DFT results

formula, space group, functional, quadrupole coupling size (Cl) [MHz], highest NQR line (Cl) [MHz]
NpNCl, R3̄m, r2SCAN+rVV10, 1.48, 0.742